compound; system; method; remark; lg(r_net / s⁻¹) per site, competing pathways excluded, T = 150 °C; lg(r_net / s⁻¹) per site, competing pathways excluded, T = 250 °C; lg(r_net / s⁻¹) per site, competing pathways excluded, T = 350 °C; lg(r_net / s⁻¹) per site, competing pathways excluded, T = 450 °C
amorphous SiO2 with 4.1 OH per 100 Å² of surface; "reaction C2H5O* + H2 → EtOH + H* at a full inhibitor layer of ethanol (bound by EtOH + OH* → C2H5O* + H2O; 3.4 per nm²), A = 1.45 nm², P = 10 Pa"; transition-state theory on ωB97M-V//r2SCAN+rVV10; "r2SCAN+rVV10 missed its lab check on layers' densities and losses; one patch of a glass that a learned potential made; the saddle covers only part of the step; the slab has a lower form"; -24.6; -19.4; -15.8; -13.3